Calculated properties

ordered InTe0.5Se0.5, two-dimensional structure, +0.75% biaxial strain in its plane; r2SCAN (remark: doubtful); electron affinity: 4.16 eV
GeS, two-dimensional structure; LAK; electron affinity: 4.15 eV
BiTeI, sheet, +1.5% biaxial strain in its plane; PBE (remark: doubtful); electron affinity: 4.34 eV
PtSe2, two-dimensional structure; AM05; electron affinity: 4.26 eV